Computed values

[r2SCAN+rVV10//rev-vdW-DF2] dissociation of adsorbed cyclo[C(CH(CH3)2)CH(O)CHC(CH2)CHCH] into cyclo[C(C(CH3)2)CH(O)CHC(CH2)CHCH]* and H* on Ru(0001) (remark: the same calculation in rev-vdW-DF2 missed its lab check): forward barrier E_a,fwd, referenced to the adsorbed reactant = 0.79 eV